r2SCAN+rVV10 gives the band of the Si-O stretch of OH bonded to Si (mixed with the motion of the slab's own bonds; 3 modes per cell) at the reacting site after the step Y-O-H* + HfCl4 → Y-O-HfCl3* + HCl (earlier: YCp3 binds at O-H and loses Cp as CpH, then H2O replaces the grafted group's Cp with OH, releasing CpH (twice)) on α-cristobalite SiO$_{2}$(101) surface with 4.9 single silanol groups per nm² (1.6 nm² cell) (remark: one OH had gained or lost an atom beforehand, which the equation doesn't show; the product may have lower forms) a mean length of the stretching bonds of 1.632 Å, a Cartesian force constant between the bond's two atoms (along the bond) of 26.1 eV/Å² and a share of the named motion in the band of 61 %.